Calculated properties

Al₇Ir₂Mg₃ (space group C2/c, monoclinic) was studied in r2SCAN, where its worst-axis ρ0λ equals 33.6 ×10⁻¹⁶ Ω m². Within r2SCAN, Ta2NbC3 (space group Immm) is found to have a worst-axis ρ0λ of 9.31 ×10⁻¹⁶ Ω m². Within r2SCAN, TbAl₃ (terbium trialuminide) (space group R3̄m, rhombohedral) is found to have a worst-axis ρ0λ of 19.4 ×10⁻¹⁶ Ω m². Within r²SCAN+rVV10, In₃Te₄ (space group R3̄m, rhombohedral) is found to have a worst-axis ρ0λ of 130 ×10⁻¹⁶ Ω m². Within r2SCAN, Y₈P₃OSe₄ (space group R3̄m, rhombohedral) is found to have a worst-axis ρ0λ of 37.9 ×10⁻¹⁶ Ω m². V₇Cu₂S₁₂ (space group P1̄, triclinic) was studied in r2SCAN, where its worst-axis ρ0λ equals 200 ×10⁻¹⁶ Ω m² and its transport spin polarization equals 100 %. Within r2SCAN, InHf (space group P4/mmm, tetragonal) is found to have a worst-axis ρ0λ of 15.7 ×10⁻¹⁶ Ω m². Within r2SCAN, Al₂Ag₄Ca (space group I4/mmm, tetragonal) is found to have a worst-axis ρ0λ of 18.9 ×10⁻¹⁶ Ω m². Zn₃Cu₃Ni₂ (space group Pmmm, orthorhombic) was studied in r2SCAN, where its worst-axis ρ0λ equals 11.2 ×10⁻¹⁶ Ω m². Within r2SCAN, Au₃Ta₂Ti₄C₃ (space group C2/c, monoclinic) is found to have a worst-axis ρ0λ of 23.2 ×10⁻¹⁶ Ω m². Al₂PdZr (space group P4/mmm, tetragonal) was studied in r2SCAN, where its worst-axis ρ0λ equals 16.3 ×10⁻¹⁶ Ω m². Within r2SCAN, In₃IrSr (space group Imma, orthorhombic) is found to have a worst-axis ρ0λ of 55.0 ×10⁻¹⁶ Ω m². Within r2SCAN, Ba2Pt3AgGe4 (space group P-4m2) is found to have a worst-axis ρ0λ of 35.2 ×10⁻¹⁶ Ω m². Sn₂AuMgBa (space group I4̄m2, tetragonal) was studied in r2SCAN, where its worst-axis ρ0λ equals 27.5 ×10⁻¹⁶ Ω m². Ti8IrAl2 (space group Immm) was studied in r2SCAN, where its worst-axis ρ0λ equals 49.8 ×10⁻¹⁶ Ω m². V₃TiLi₂O₈ (space group R3̄m, rhombohedral) was studied in r²SCAN+U, where its worst-axis ρ0λ equals 290 ×10⁻¹⁶ Ω m² and its transport spin polarization equals 100 %.